First-principles data

a shorted capacitor of wurtzite ZnO (0001) between Hf(0001) electrodes, 8 cation planes thick, hcp Hf strained to fit the film, single domain, planes counted from the interface that the polarization points away from
functional: r2SCAN+rVV10
remark: not checked against measurements; an interface reacted
mean cation Bader charge in cation plane 1: 0.30 e
mean cation Bader charge in cation plane 2: 1.26 e
mean cation Bader charge in cation plane 3: 1.27 e
mean cation Bader charge in cation plane 4: 1.27 e
mean cation Bader charge in cation plane 5: 1.27 e
mean cation Bader charge in cation plane 6: 1.27 e

MFM capacitor at V = 0 (film: Pca21 ZrO2 (001), both electrodes: TiN (111) with Ti termination), 8 cation planes thick, rock-salt TiN strained to fit the film, abrupt single-domain model, polarization counted from cubic fluorite, with 1 O added for each outermost cation at its top interface, polarized toward the top interface, planes counted from the interface that the polarization points away from
functional: r2SCAN+rVV10
remark: not checked against measurements
mean cation Bader charge in cation plane 1: 2.24 e
mean cation Bader charge in cation plane 2: 2.67 e
mean cation Bader charge in cation plane 3: 2.68 e
mean cation Bader charge in cation plane 4: 2.68 e
mean cation Bader charge in cation plane 5: 2.68 e
mean cation Bader charge in cation plane 6: 2.68 e

parallel-plate capacitor of wurtzite-type Al0.67Sc0.33N(0001) with both Pt(111) plates grounded, 8 cation planes thick, ordered alloy with zigzag chains of the rarer cation, fcc Pt strained to fit the film, single domain, with In in place of all the outermost cations at its top interface, polarized away from the top interface, planes counted from the interface that the polarization points away from
functional: r2SCAN+rVV10
remark: not checked against measurements; an interface reacted
mean cation Bader charge in cation plane 1: 1.25 e
mean cation Bader charge in cation plane 2: 2.24 e
mean cation Bader charge in cation plane 3: 2.23 e
mean cation Bader charge in cation plane 4: 2.23 e
mean cation Bader charge in cation plane 5: 2.23 e
mean cation Bader charge in cation plane 6: 2.23 e

MFM capacitor at V = 0 (film: Pca21 Hf0.5Zr0.5O2 (001), both electrodes: TiN (111) with Ti termination), 8 cation planes thick, ordered alloy, rock-salt TiN strained to fit the film, abrupt single-domain model, polarization counted from cubic fluorite, polarized from bottom to top, with one added H atom between cation planes 3 and 4 from the bottom, one per 79 Å², neutral cell, planes counted from the interface that the polarization points away from
functional: r2SCAN+rVV10
remark: not checked against measurements; the film became distorted at an interface
mean cation Bader charge in cation plane 1: 2.15 e
mean cation Bader charge in cation plane 2: 2.66 e
mean cation Bader charge in cation plane 3: 2.67 e
mean cation Bader charge in cation plane 4: 2.67 e
mean cation Bader charge in cation plane 5: 2.67 e
mean cation Bader charge in cation plane 6: 2.62 e

short-circuited Pt(111)/Hf0.5Zr0.5O2(111)/Pt(111) capacitor with the film in the ferroelectric Pca2_1 phase, 6 cation planes thick, ordered alloy, fcc Pt strained to fit the film, abrupt single-domain model, polarization counted from cubic fluorite, with 1/2 O added for each outermost cation at its top interface, polarized toward the top interface, planes counted from the interface that the polarization points away from
functional: r2SCAN+rVV10
remark: not checked against measurements; an electrode reconstructed; the film became distorted at an interface
mean cation Bader charge in cation plane 1: 2.63 e
mean cation Bader charge in cation plane 2: 2.67 e
mean cation Bader charge in cation plane 3: 2.67 e
mean cation Bader charge in cation plane 4: 2.67 e
mean cation Bader charge in cation plane 5: 2.67 e
mean cation Bader charge in cation plane 6: 2.63 e

a shorted capacitor of tetragonal (P4mm) PbTiO3 (001) between Co-ended CoAl(001) electrodes, 16 cation planes thick, ending in TiO2 below and PbO above, CsCl-type CoAl strained to fit the film, abrupt single-domain model, polarized toward the top interface, planes counted from the interface that the polarization points away from
functional: r2SCAN+rVV10
remark: not checked against measurements
mean cation Bader charge in cation plane 1: 2.21 e
mean cation Bader charge in cation plane 2: 1.44 e
mean cation Bader charge in cation plane 3: 2.30 e
mean cation Bader charge in cation plane 4: 1.43 e
mean cation Bader charge in cation plane 5: 2.30 e
mean cation Bader charge in cation plane 6: 1.43 e

TiN(001)/P4mm-PbZr0.5Ti0.5O3(001)/TiN(001) capacitor under short-circuit boundary conditions, 17 cation planes thick, ending in (Zr,Ti)O2, ordered alloy, rock-salt TiN strained to fit the film, abrupt single-domain model, planes counted from the interface that the polarization points away from
functional: r2SCAN+rVV10
remark: not checked against measurements; the electrode is strained by up to 5.5%
mean cation Bader charge in cation plane 1: 2.43 e
mean cation Bader charge in cation plane 2: 1.41 e
mean cation Bader charge in cation plane 3: 2.46 e
mean cation Bader charge in cation plane 4: 1.40 e
mean cation Bader charge in cation plane 5: 2.46 e
mean cation Bader charge in cation plane 6: 1.40 e

a shorted capacitor of polar (Pca21) ZrO2 (001) between Mo(110) electrodes, 8 cation planes thick, bcc Mo strained to fit the film, abrupt single-domain model, polarization counted from cubic fluorite, with 1/2 O added for each outermost cation at its top interface, polarized away from the top interface, planes counted from the interface that the polarization points away from
functional: r2SCAN+rVV10
remark: not checked against measurements
mean cation Bader charge in cation plane 1: 2.59 e
mean cation Bader charge in cation plane 2: 2.68 e
mean cation Bader charge in cation plane 3: 2.68 e
mean cation Bader charge in cation plane 4: 2.68 e
mean cation Bader charge in cation plane 5: 2.68 e
mean cation Bader charge in cation plane 6: 2.68 e

short-circuited Ir(111)/Hf0.5Zr0.5O2(111)/Ir(111) capacitor with the film in the ferroelectric Pca2_1 phase, 6 cation planes thick, ordered alloy, fcc Ir strained to fit the film, abrupt single-domain model, polarization counted from cubic fluorite, polarized from bottom to top, with one O vacancy just above cation plane 5 from the bottom (by its place in the cubic fluorite), on a site that is threefold in the bulk, one per 45 Å², neutral cell, planes counted from the interface that the polarization points away from
functional: r2SCAN+rVV10
remark: not checked against measurements; the vacancy moved to another sort of site, and these values are for that one
mean cation Bader charge in cation plane 1: 2.60 e
mean cation Bader charge in cation plane 2: 2.67 e
mean cation Bader charge in cation plane 3: 2.67 e
mean cation Bader charge in cation plane 4: 2.67 e
mean cation Bader charge in cation plane 5: 2.67 e
mean cation Bader charge in cation plane 6: 2.47 e

a shorted capacitor of polar (Pca21) HfO2 (001) between Si-ended WSi2(001) electrodes, 8 cation planes thick, tetragonal WSi2 strained to fit the film, abrupt single-domain model, polarization counted from cubic fluorite, polarized from bottom to top, with one O moved from the film's outermost layer into the electrode at the top interface, one per 52 Å², neutral cell, planes counted from the interface that the polarization points away from
functional: r2SCAN+rVV10
remark: not checked against measurements
mean cation Bader charge in cation plane 1: 2.53 e
mean cation Bader charge in cation plane 2: 2.66 e
mean cation Bader charge in cation plane 3: 2.66 e
mean cation Bader charge in cation plane 4: 2.66 e
mean cation Bader charge in cation plane 5: 2.66 e
mean cation Bader charge in cation plane 6: 2.66 e

short-circuited Au(111)/ZrO2(111)/Au(111) capacitor with the film in the ferroelectric Pca2_1 phase, 6 cation planes thick, fcc Au strained to fit the film, abrupt single-domain model, P relative to cubic fluorite, planes numbered from the interface P points away from
functional: r2SCAN+rVV10
remark: not checked against measurements; the electrode is strained by up to 6.8%; an electrode reconstructed
mean cation Bader charge in cation plane 1: 2.66 e
mean cation Bader charge in cation plane 2: 2.69 e
mean cation Bader charge in cation plane 3: 2.69 e
mean cation Bader charge in cation plane 4: 2.69 e
mean cation Bader charge in cation plane 5: 2.69 e
mean cation Bader charge in cation plane 6: 2.63 e

(001)-oriented polar orthorhombic Hf0.5Zr0.5O2 (space group Pca2_1) between short-circuited (110)-oriented tungsten electrodes, 8 cation planes thick, ordered alloy, bcc W strained to fit the film, abrupt single-domain model, polarization counted from cubic fluorite, with Hf in place of all the outermost cations at its top interface, polarized toward the top interface, planes counted from the interface that the polarization points away from
functional: r2SCAN+rVV10
remark: not checked against measurements
mean cation Bader charge in cation plane 1: 2.45 e
mean cation Bader charge in cation plane 2: 2.67 e
mean cation Bader charge in cation plane 3: 2.67 e
mean cation Bader charge in cation plane 4: 2.67 e
mean cation Bader charge in cation plane 5: 2.67 e
mean cation Bader charge in cation plane 6: 2.67 e

a shorted capacitor of polar (Pca21) HfO2 (001) between Mo(110) electrodes, 8 cation planes thick, bcc Mo strained to fit the film, abrupt single-domain model, polarization counted from cubic fluorite, with 1/2 O added for each outermost cation at its top interface, polarized toward the top interface, planes counted from the interface that the polarization points away from
functional: r2SCAN+rVV10
remark: not checked against measurements
mean cation Bader charge in cation plane 1: 2.44 e
mean cation Bader charge in cation plane 2: 2.66 e
mean cation Bader charge in cation plane 3: 2.66 e
mean cation Bader charge in cation plane 4: 2.66 e
mean cation Bader charge in cation plane 5: 2.66 e
mean cation Bader charge in cation plane 6: 2.66 e

MFM capacitor at V = 0 (film: Pca21 Hf0.5Zr0.5O2 (001), both electrodes: IrO2 (100) with O termination), 8 cation planes thick, ordered alloy, rutile IrO2 strained to fit the film, abrupt single-domain model, polarization counted from cubic fluorite, with 1/2 O removed and 1/2 F added for each outermost cation at its top interface, polarized toward the top interface, planes counted from the interface that the polarization points away from
functional: r2SCAN+rVV10
remark: not checked against measurements; an electrode reconstructed; the film became distorted at an interface
mean cation Bader charge in cation plane 1: 2.65 e
mean cation Bader charge in cation plane 2: 2.67 e
mean cation Bader charge in cation plane 3: 2.67 e
mean cation Bader charge in cation plane 4: 2.67 e
mean cation Bader charge in cation plane 5: 2.67 e
mean cation Bader charge in cation plane 6: 2.67 e

(111)-oriented polar orthorhombic Hf0.5Zr0.5O2 (space group Pca2_1) between short-circuited (0001)-oriented ruthenium electrodes, 6 cation planes thick, ordered alloy, hcp Ru strained to fit the film, abrupt single-domain model, polarization counted from cubic fluorite, with Zr in place of all the outermost cations at its top interface, polarized away from the top interface, planes counted from the interface that the polarization points away from
functional: r2SCAN+rVV10
remark: not checked against measurements
mean cation Bader charge in cation plane 1: 2.58 e
mean cation Bader charge in cation plane 2: 2.67 e
mean cation Bader charge in cation plane 3: 2.67 e
mean cation Bader charge in cation plane 4: 2.67 e
mean cation Bader charge in cation plane 5: 2.67 e
mean cation Bader charge in cation plane 6: 2.52 e

parallel-plate capacitor of wurtzite-type Al0.67Sc0.33N(0001) with both Mo(110) plates grounded, 8 cation planes thick, ordered alloy with zigzag chains of the rarer cation, bcc Mo strained to fit the film, abrupt single-domain model, with 1/3 N added for each outermost cation at its top interface, polarized toward the top interface, planes counted from the interface that the polarization points away from
functional: r2SCAN+rVV10
remark: not checked against measurements
mean cation Bader charge in cation plane 1: 2.18 e
mean cation Bader charge in cation plane 2: 2.23 e
mean cation Bader charge in cation plane 3: 2.23 e
mean cation Bader charge in cation plane 4: 2.23 e
mean cation Bader charge in cation plane 5: 2.23 e
mean cation Bader charge in cation plane 6: 2.22 e